First-principles data

[PBEsol] KHgAs₃O₆ (space group #146): mass density = 4.383 g/cm^3, nearest-neighbor distance averaged over all atoms = 1.879 Å, a-axis length = 9.808 Å, c lattice constant = 7.646 Å, mean distance d_avg of the 9 nearest atoms from the K site = 3.128 Å
[PBE] TiMoN₂ (space group #25): mass density = 7.212 g/cm^3, nearest-neighbor distance averaged over all atoms = 2.151 Å, a-axis length = 2.777 Å, b-axis length = 2.873 Å, c lattice constant = 4.959 Å, mean distance d_avg of the 6 nearest atoms from the Ti site = 2.156 Å
[rev-vdW-DF2] SrSiN₂ (space group #187): mass density = 2.838 g/cm^3, nearest-neighbor distance averaged over all atoms = 2.127 Å, a-axis length = 3.683 Å, c lattice constant = 7.157 Å, mean distance d_avg of the 3 nearest atoms from the Sr site = 2.127 Å
[PBEsol] fluorite cadmium fluoride (space group #225), -1.2% biaxial strain in the (001) plane: mass density = 6.495 g/cm^3, nearest-neighbor distance averaged over all atoms = 2.320 Å, shortest bond length from Cd to its first coordination sphere = 2.320 Å, largest Cd–ligand distance in the first coordination shell = 2.320 Å, lattice strain Δd/d0 of the (001) planes = 0.967 %; vs experimental value: unstrained CdF2 (Fm-3m): density = 6.39 g/cm³
[PBE+D3(BJ)] CuInBr₄ (space group #12): mass density = 5.145 g/cm^3, nearest-neighbor distance averaged over all atoms = 2.667 Å, a-axis length = 12.60 Å, b-axis length = 3.890 Å, c lattice constant = 6.663 Å, lattice angle β of the conventional cell = 100.1 °
[PBEsol] GeTiO₃ (space group #99): mass density = 4.538 g/cm^3, nearest-neighbor distance averaged over all atoms = 1.901 Å, a-axis length = 3.715 Å, c lattice constant = 4.467 Å, mean distance d_avg of the 8 nearest atoms from the Ge site = 2.498 Å
[PBE] rutile tantalum dioxide: mass density = 9.849 g/cm^3, nearest-neighbor distance averaged over all atoms = 2.022 Å, a-axis length = 4.997 Å, c lattice constant = 2.875 Å, mean distance d_avg of the 6 nearest atoms from the Ta site = 2.065 Å; vs experimental value: density = 10 g/cm³ (tetragonal, 298 K), a = 4.709, c = 3.065 Å (tetragonal)
[rev-vdW-DF2] FeCl2 (space group C2/m) (remark: not the ground state): mass density = 3.398 g/cm^3, nearest-neighbor distance averaged over all atoms = 2.450 Å, a-axis length = 6.217 Å, b-axis length = 3.448 Å, c lattice constant = 6.142 Å, lattice angle β of the conventional cell = 109.8 °; vs experimental value: FeCl2 (lawrencite, R-3m): density = 3.16 g/cm³ (specific gravity)